Within r2SCAN, Vac_Sn× (site 1 of 3) in hexagonal LaTa₆Sn₆ (space group P6/mmm) (26-atom supercell, referenced to the pure elements) is found to have an E_f of 4.0 eV.
Cuᵢ× in trigonal TaWSSe₃ (space group P-3m1) (36-atom supercell, referenced to the pure elements) was studied in LDA (remark: doubtful: it includes the strain energy of another functional's geometry), where its E_f equals 0.4 eV.
A (10-10)-oriented film of Ag₂CrO₂ (~10 Å thick, outermost Ag replaced by Au) was studied in vdW-DF-cx, where its density of states within about 0.2 eV of the Fermi energy equals 0.289 states/eV per atom, its near-EF spin polarization equals 73.99 % and its maximum local spin moment equals 2.585 Bohr magnetons.
Within PBEsol, the (11-20) surface of TaNb2C2 (space group R-3m) (7.8 Å film) is found to have a density of states within about 0.2 eV of the Fermi energy of 0.637 states/eV per atom.